Computed values

formula & symmetry & case & method & result \\
\hline
Ba$_2$Bi$_2$O$_7$ & C2/m & - & DFT-PBEsol & volume 21.4 Å³ per atom \\
BaMnSb$_2$O$_8$ & C2/m & lattice fixed to that of BaMnAs$_2$O$_8$ & DFT-r2SCAN & net magnetization 0.25 μB per atom \\
α-quartz silica & P3$_1$21 & - & non-SCC DFTB (tight binding) & total energy with respect to the P6222 structure -3.51 meV atom⁻¹ \\
C8H6Br4 & P-1 & at 8 GPa & HSE06+D3 & computed min. direct gap 3.885 eV \\
Sc$_3$AlN$_4$ & P2/m & - & DFT-HSE06 & computed min. direct gap 1.267 eV \\
In6S2OSe6 & Imm2 & - & DFT-r2SCAN & electron band mass 0.19 m0 \\
C16H10ZnN4S4 & C2 & - & rVV10 & m$_h$* (harmonic average over directions) 4.196 m0 \\
cubic perovskite BaSiO3 & Pm-3m & - & DFT-PBEsol & computed min. direct gap 1.688 eV \\